When a Zn atom (bonded to 4 O; 3.51 Å from the defect) at interstitial H (charge -1; as H on metal; nearest metals Zn at 1.6 Å, Zn at 2.6 Å, Ga at 2.7 Å, Zn at 3.1 Å and In at 3.1 Å) in InGaZnO₄ in a low-density amorphous state at 5.24 g/cm³ is calculated with HSE06 on r2SCAN geometries (remark: such values missed their lab check; a learned potential made the glass; usually not the lowest form at this charge), the quadrupole coupling C_Q of ⁶⁷Zn is 25.9 MHz.

We ran LAK on r2SCAN geometries on a Zn atom (bonded to 4 O; 2.29 Å from the defect) at an O vacancy holding one H (charge +1; as H on metal; the missing O was bonded to 1 In and 3 Zn; nearest metals Zn at 2.0 Å, In at 2.1 Å, Zn at 2.4 Å, Zn at 2.5 Å and Zn at 3.4 Å) in amorphous 3:1:2 indium-gallium-zinc oxide (remark: such values missed their lab check; a learned potential made the glass) and found that its quadrupole coupling C_Q of ⁶⁷Zn is 36.4 MHz.

When a Zn atom (bonded to 4 O; 2.61 Å from the defect) at interstitial H (charge -1; as a hydroxyl; nearest metals Zn at 2.0 Å, Zn at 2.2 Å, Zn at 2.6 Å, In at 2.6 Å and Zn at 2.7 Å) in amorphous indium-zinc oxide (1:3 In:Zn) is calculated with LAK on r2SCAN geometries (remark: such values missed their lab check; a learned potential made the glass; it may ionize in a larger cell; metals trap two of the electrons, and in HSE06 such forms are almost never as stable as charge +1), the quadrupole coupling C_Q of ⁶⁷Zn is 27.6 MHz.

When a Zn atom (bonded to 4 O at 1.92 to 2.08 Å) in amorphous 2:1:2 indium-gallium-zinc oxide (defect-free, quenched sample 2) is calculated with LAK on r2SCAN geometries (remark: such values missed their lab check; a learned potential made the glass), the quadrupole coupling C_Q of ⁶⁷Zn is -17.4 MHz.

We ran HSE06 on r2SCAN geometries on a Zn atom (with a share of the trapped electrons; neighbours O at 1.98, 2.06, 2.09 and 2.22 Å; nearest metal In at 2.55 Å; 2.3 Å from the defect) at an O vacancy holding one H (charge -1; as H on metal; the missing O was bonded to 2 In, 1 Ga and 1 Zn; nearest metals Ga at 2.0 Å, In at 2.2 Å, In at 2.2 Å, Zn at 2.3 Å and In at 3.4 Å) in amorphous 5:1:3 indium-gallium-zinc oxide (remark: such values missed their lab check; a learned potential made the glass; it may ionize in a larger cell; metals trap two of the electrons, and in HSE06 such forms are almost never as stable as charge +1) and found that its quadrupole coupling C_Q of ⁶⁷Zn is -8.0 MHz and its field-gradient asymmetry η is 0.20.

We ran r2SCAN on a Zn atom (bonded to 4 O; 3.99 Å from the defect) at interstitial H (charge +1; as a hydroxyl; nearest metals Zn at 2.2 Å, Zn at 2.6 Å, In at 2.6 Å, In at 2.7 Å and In at 2.8 Å) in amorphous 4:2:3 indium-gallium-zinc oxide (remark: such values missed their lab check; a learned potential made the glass) and found that its quadrupole coupling C_Q of ⁶⁷Zn is -18.0 MHz and its field-gradient asymmetry η is 0.89.

When a Zn atom (bonded to 4 O; 2.95 Å from the defect) at an O vacancy holding one H (charge -1; as H on metal; the missing O was bonded to 4 Zn; nearest metals Zn at 1.9 Å, Zn at 2.1 Å, Zn at 2.1 Å, Zn at 2.8 Å and Zn at 3.0 Å) in amorphous 1:1:4 indium-gallium-zinc oxide is calculated with HSE06 on r2SCAN geometries (remark: such values missed their lab check; a learned potential made the glass; it may ionize in a larger cell; metals trap two of the electrons, and in HSE06 such forms are almost never as stable as charge +1), the quadrupole coupling C_Q of ⁶⁷Zn is -13.7 MHz.

When a Zn atom (bonded to 4 O; 2.03 Å from the defect) at an O vacancy (charge 0; the missing O was bonded to 1 In, 1 Ga and 1 Zn; nearest metals Ga at 1.4 Å, Zn at 2.0 Å, In at 2.0 Å, In at 3.3 Å and Zn at 3.4 Å) in amorphous 2:3:1 indium-gallium-zinc oxide is calculated with HSE06 on r2SCAN geometries (remark: such values missed their lab check; a learned potential made the glass; the sign means little, as η is near 1), the quadrupole coupling C_Q of ⁶⁷Zn is -18.5 MHz.

When a Zn atom (bonded to 3 O at 1.85 to 1.98 Å) in amorphous gallium-zinc oxide (1:5 Ga:Zn) (defect-free, quenched sample 2) is calculated with r2SCAN with semicore states (remark: such values missed their lab check; a learned potential made the glass), the quadrupole coupling C_Q of ⁶⁷Zn is 51.2 MHz.

When a Zn atom (bonded to 5 O at 1.91 to 2.22 Å) in amorphous 1:3:2 indium-gallium-zinc oxide (defect-free, quenched sample 3) is calculated with HSE06 on r2SCAN geometries (remark: such values missed their lab check; a learned potential made the glass), the quadrupole coupling C_Q of ⁶⁷Zn is -17.2 MHz.

We ran r2SCAN on a Zn atom (bonded to 5 O; 3.15 Å from the defect) at an O vacancy (charge 0; the missing O was bonded to 2 In and 2 Zn; nearest metals In at 1.8 Å, Zn at 2.0 Å, Zn at 2.1 Å, In at 2.4 Å and Zn at 3.2 Å) in amorphous 3:1:1 indium-gallium-zinc oxide (remark: such values missed their lab check; a learned potential made the glass) and found that its quadrupole coupling C_Q of ⁶⁷Zn is -25.2 MHz and its field-gradient asymmetry η is 0.41.

When a Zn atom (with a share of the trapped electrons; neighbours O at 2.01, 2.02 and 2.11 Å; nearest metal Zn at 2.54 Å; 2.5 Å from the defect) at an O vacancy holding one H (charge -1; as H on metal; the missing O was bonded to 1 In and 3 Zn; nearest metals Zn at 1.8 Å, Zn at 2.2 Å, In at 2.3 Å, Zn at 2.5 Å and Zn at 3.1 Å) in amorphous indium-zinc oxide (1:5 In:Zn) is calculated with LAK on r2SCAN geometries (remark: such values missed their lab check; a learned potential made the glass; it may ionize in a larger cell; metals trap two of the electrons, and in HSE06 such forms are almost never as stable as charge +1), the quadrupole coupling C_Q of ⁶⁷Zn is 15.0 MHz and the field-gradient asymmetry η is 0.65.

We ran r2SCAN on a Zn atom (bonded to 4 O at 2.01 to 2.02 Å) in amorphous 2:1:3 indium-gallium-zinc oxide (defect-free, quenched sample 1) (remark: such values missed their lab check; a learned potential made the glass) and found that its quadrupole coupling C_Q of ⁶⁷Zn is -15.7 MHz and its field-gradient asymmetry η is 0.29.

We ran r2SCAN on a Zn atom (bonded to 4 O at 1.90 to 2.02 Å) in amorphous 1:2:1 indium-gallium-zinc oxide (defect-free, quenched sample 4) (remark: such values missed their lab check; a learned potential made the glass) and found that its quadrupole coupling C_Q of ⁶⁷Zn is 19.3 MHz and its field-gradient asymmetry η is 0.82.

When a Zn atom (bonded to 4 O; 3.97 Å from the defect) at interstitial H (charge +1; as a hydroxyl; nearest metals Zn at 2.4 Å, Zn at 2.6 Å, Zn at 2.6 Å, In at 2.7 Å and Zn at 2.8 Å) in amorphous In-Zn oxide (In:Zn = 1:2) is calculated with LAK on r2SCAN geometries (remark: such values missed their lab check; a learned potential made the glass), the quadrupole coupling C_Q of ⁶⁷Zn is 21.3 MHz.

When a Zn atom (bonded to 4 O; 2.81 Å from the defect) at interstitial H (charge -1; as a hydroxyl; nearest metals Ga at 2.3 Å, Zn at 2.4 Å, Zn at 2.7 Å, Zn at 2.8 Å and In at 3.0 Å) in amorphous 1:3:6 indium-gallium-zinc oxide is calculated with r2SCAN (remark: such values missed their lab check; a learned potential made the glass; metals trap two of the electrons, and in HSE06 such forms are almost never as stable as charge +1), the quadrupole coupling C_Q of ⁶⁷Zn is -30.8 MHz and the field-gradient asymmetry η is 0.55.

When a Zn atom (bonded to 4 O; 3.99 Å from the defect) at an O vacancy holding two H (charge 0; as two H on metals; the missing O was bonded to 2 In and 1 Zn; nearest metals In at 2.0 Å, Zn at 2.3 Å, In at 2.4 Å, Ga at 2.8 Å and Ga at 3.4 Å) in amorphous 3:2:1 indium-gallium-zinc oxide is calculated with r2SCAN (remark: such values missed their lab check; a learned potential made the glass), the quadrupole coupling C_Q of ⁶⁷Zn is 25.3 MHz and the field-gradient asymmetry η is 0.34.

When a Zn atom (bonded to 4 O; 3.86 Å from the defect) at interstitial H (charge -1; as H on metal; nearest metals Zn at 1.7 Å, Zn at 1.8 Å, In at 2.1 Å, In at 3.1 Å and In at 3.3 Å) in amorphous 2:1:1 indium-gallium-zinc oxide is calculated with LAK on r2SCAN geometries (remark: such values missed their lab check; a learned potential made the glass; usually not the lowest form at this charge), the quadrupole coupling C_Q of ⁶⁷Zn is 31.2 MHz.

We ran r2SCAN on a Zn atom (bonded to 3 O; 3.07 Å from the defect) at an O vacancy (charge +2; the missing O was bonded to 1 In and 2 Ga; nearest metals In at 2.2 Å, Ga at 3.0 Å, Ga at 3.0 Å, Zn at 3.1 Å and Ga at 3.4 Å) in amorphous 1:1:2 indium-gallium-zinc oxide (remark: such values missed their lab check; a learned potential made the glass) and found that its quadrupole coupling C_Q of ⁶⁷Zn is 53.0 MHz and its field-gradient asymmetry η is 0.16.

We ran HSE06 on r2SCAN geometries on a Zn atom (bonded to 4 O; 2.29 Å from the defect) at interstitial H (charge +1; as a hydroxyl; nearest metals Zn at 2.3 Å, In at 2.6 Å, In at 2.7 Å, In at 2.8 Å and In at 2.8 Å) in amorphous indium-zinc oxide (2:1 In:Zn) (remark: such values missed their lab check; a learned potential made the glass) and found that its quadrupole coupling C_Q of ⁶⁷Zn is -21.3 MHz.

We ran LAK on r2SCAN geometries on a Zn atom (bonded to 5 O at 1.95 to 2.13 Å) in amorphous In-Ga-Zn oxide (In:Ga:Zn = 5:1:6) (defect-free, quenched sample 1) (remark: such values missed their lab check; a learned potential made the glass) and found that its quadrupole coupling C_Q of ⁶⁷Zn is 14.3 MHz.

When a Zn atom (bonded to 5 O; 2.52 Å from the defect) at an O vacancy (charge 0; the missing O was bonded to 2 In, 1 Ga and 1 Zn; nearest metals Ga at 1.3 Å, In at 2.0 Å, In at 2.4 Å, Zn at 2.5 Å and In at 3.5 Å) in amorphous 4:1:1 indium-gallium-zinc oxide is calculated with LAK on r2SCAN geometries (remark: such values missed their lab check; a learned potential made the glass), the quadrupole coupling C_Q of ⁶⁷Zn is -32.0 MHz.

We ran r2SCAN on a Zn atom (bonded to 5 O; to 4 O without the defect; 2.87 Å from the defect) at interstitial H (charge +1; as a hydroxyl; nearest metals Zn at 2.4 Å, In at 2.5 Å, Zn at 2.6 Å, In at 2.7 Å and Zn at 2.7 Å) in amorphous In-Zn oxide (In:Zn = 1:1) (remark: such values missed their lab check; a learned potential made the glass; includes a lasting rearrangement of the glass) and found that its quadrupole coupling C_Q of ⁶⁷Zn is -9.0 MHz and its field-gradient asymmetry η is 0.57.